Compound	Space group	Method	Result
LiBaBiI6	P312	DFT (r2SCAN)	polycrystalline shear modulus in the Voigt-Reuss-Hill approximation 6.36 GPa; E_Hill 16.97 GPa; stiffness matrix element C11 27.60 GPa; stiffness matrix element C12 14.07 GPa; stiffness matrix element C13 13.02 GPa; stiffness matrix element C33 21.14 GPa
orthorhombic Au5Ta	Amm2, orthorhombic	PET-OMAD-S (machine-learned potential)	polycrystalline shear modulus in the Voigt-Reuss-Hill approximation 38.04 GPa; E_Hill 106.6 GPa; Poisson's ratio (Voigt–Reuss–Hill average) 0.401; speed of sound (longitudinal, polycrystalline) 3.477 km/s; polycrystalline transverse sound velocity 1.413 km/s; Debye temperature (elastic) 185.5 K
tetragonal CdLiRbSe2	I-4m2, tetragonal	PET-OMAD-S (machine-learned potential)	polycrystalline shear modulus in the Voigt-Reuss-Hill approximation 13.06 GPa; E_Hill 33.15 GPa; stiffness matrix element C11 55.82 GPa; stiffness matrix element C12 9.62 GPa; stiffness matrix element C13 12.72 GPa; stiffness matrix element C33 36.42 GPa
rhombohedral Ni2PdCo2	R-3m, rhombohedral	PET-OMat-S (machine-learned potential)	polycrystalline shear modulus in the Voigt-Reuss-Hill approximation 86.72 GPa; E_Hill 226.0 GPa; stiffness matrix element C11 339.2 GPa; stiffness matrix element C12 134.8 GPa; stiffness matrix element C13 105.8 GPa; stiffness matrix element C33 351.9 GPa
tetragonal ordered BaIn2.5Al1.5	P-4m2, tetragonal	PET-OMAD-S (machine-learned potential)	polycrystalline shear modulus in the Voigt-Reuss-Hill approximation 10.15 GPa; E_Hill 28.24 GPa; stiffness matrix element C11 58.89 GPa; stiffness matrix element C12 31.91 GPa; stiffness matrix element C13 33.48 GPa; stiffness matrix element C33 76.89 GPa
monoclinic Ni4Pd	C2/m, monoclinic	MEAM (force field)	polycrystalline shear modulus in the Voigt-Reuss-Hill approximation 76.82 GPa; E_Hill 202.7 GPa; Poisson's ratio (Voigt–Reuss–Hill average) 0.320; speed of sound (longitudinal, polycrystalline) 5.499 km/s; polycrystalline transverse sound velocity 2.832 km/s; Debye temperature (elastic) 414.4 K
monoclinic SnGa2CdO6	C2/c, monoclinic	MACE-MPA-0 (machine-learned potential)	polycrystalline shear modulus in the Voigt-Reuss-Hill approximation 33.64 GPa; E_Hill 91.29 GPa; Poisson's ratio (Voigt–Reuss–Hill average) 0.357; speed of sound (longitudinal, polycrystalline) 5.300 km/s; polycrystalline transverse sound velocity 2.500 km/s; Debye temperature (elastic) 344.3 K
monoclinic Zn6S5Te	C2, monoclinic	PET-OMAD-S (machine-learned potential)	polycrystalline shear modulus in the Voigt-Reuss-Hill approximation 31.96 GPa; E_Hill 83.18 GPa; Poisson's ratio (Voigt–Reuss–Hill average) 0.301; speed of sound (longitudinal, polycrystalline) 4.948 km/s; polycrystalline transverse sound velocity 2.638 km/s; Debye temperature (elastic) 320.6 K
orthorhombic SnCdAsP	I212121, orthorhombic	SevenNet-0 (machine-learned potential)	polycrystalline shear modulus in the Voigt-Reuss-Hill approximation 15.54 GPa; E_Hill 42.27 GPa; highest phonon frequency at q = 0 for the cell used in the calculation 291.7 1/cm; mixing energy relative to CdSnAs2 and CdSnP2 in the P-4m2 structure -4.826 meV atom⁻¹; Poisson's ratio (Voigt–Reuss–Hill average) 0.360; speed of sound (longitudinal, polycrystalline) 3.746 km/s
CsLiBr2	Immm	PET-OMAD-S (machine-learned potential)	polycrystalline shear modulus in the Voigt-Reuss-Hill approximation 7.61 GPa; E_Hill 19.66 GPa; Poisson's ratio (Voigt–Reuss–Hill average) 0.292; speed of sound (longitudinal, polycrystalline) 2.616 km/s; polycrystalline transverse sound velocity 1.419 km/s; Debye temperature (elastic) 147.1 K
tetragonal Ni4Ti	I4/m, tetragonal	MACE-MPA-0 (machine-learned potential)	polycrystalline shear modulus in the Voigt-Reuss-Hill approximation 69.52 GPa; E_Hill 183.6 GPa; stiffness matrix element C11 240.7 GPa; stiffness matrix element C12 127.6 GPa; stiffness matrix element C13 138.2 GPa; stiffness matrix element C33 242.2 GPa
BaCaAsP	P3m1	MACE-MPA-0 (machine-learned potential)	polycrystalline shear modulus in the Voigt-Reuss-Hill approximation 23.13 GPa; E_Hill 58.26 GPa; mixing energy relative to BaCaAs2 and BaCaP2 in the P-6m2 structure 14.30 meV atom⁻¹; Poisson's ratio (Voigt–Reuss–Hill average) 0.259; speed of sound (longitudinal, polycrystalline) 4.260 km/s; polycrystalline transverse sound velocity 2.428 km/s